the gas-phase ligand exchange NbI5 + SiH2Cl2 → NbHI4 + SiHCl2I
functional: transition-state theory with Eckart tunneling on PBE0-D3(BJ)//ωB97X-D3(BJ)
remark: not checked against measurements
log10 of the high-pressure-limit rate constant (cm³ molecule⁻¹ s⁻¹) at 100 °C: -22.8
log10 of the high-pressure-limit rate constant (cm³ molecule⁻¹ s⁻¹) at 200 °C: -21.3
log10 of the high-pressure-limit rate constant (cm³ molecule⁻¹ s⁻¹) at 300 °C: -20.3
log10 of the high-pressure-limit rate constant (cm³ molecule⁻¹ s⁻¹) at 400 °C: -19.6